Computed values

Task: estimate the r2SCAN meta-GGA result for hcp Re (P63/mmc).
Answer: Δa/a (%) per 1% ΔV/V 0.34 and linear strain along c (%) per 1% increase in volume 0.33